First-principles data

Q: What does r2SCAN+rVV10 give for PdAu2Bi4 (R-3m)?
A: The permittivity at 633 nm (ε1) is -14 and the permittivity at 633 nm (ε2) is 21.

Q: What does r2SCAN+rVV10 give for SnGeSe3 (P-31m)?
A: The permittivity at 633 nm (ε1) is 12 and the permittivity at 633 nm (ε2) is 6.6.